Calculated properties

When Zn_i in ordered Zr0.75Ti0.25O2 (space group I-42m, no. 121) is calculated with the study of a defect (r2SCAN, against HSE06's band edges), the E_f(defect) at EF = (EV + EC)/2 for the most favorable chemical potentials is 1.30 eV and the formation energy of the interstitial with the Fermi level at midgap, referenced to the pure element is 1.30 eV.
We ran the study of a defect (r2SCAN, against HSE06's band edges) on vanadium on the Ti site in pre-perovskite PbTiO3 and found that its E_f(defect) at EF = (EV + EC)/2 for the most favorable chemical potentials is -0.06 eV.
When F_i in Zn2TiO4 (space group Imma, no. 74) is calculated with the study of a defect (r2SCAN, against HSE06's band edges), the E_f(defect) at EF = (EV + EC)/2 for the most favorable chemical potentials is 1.98 eV and the formation energy of the interstitial with the Fermi level at midgap, referenced to the pure element is -0.82 eV.
We ran the study of a defect (r2SCAN, against HSE06's band edges, with one trapped carrier's self-interaction removed) on Ag_Sn in Ba3SnO4 (space group Pmn21, no. 31) and found that its E_f(defect) at EF = (EV + EC)/2 for the most favorable chemical potentials is 2.20 eV.